First-principles data

Calculations on a single Cl adatom on 1L-MoS2 with HSE06+D3(BJ)//r2SCAN+rVV10 (remark: not checked against measurements) yield an adsorption energy from the free atom (negative if bound) of -0.802 eV.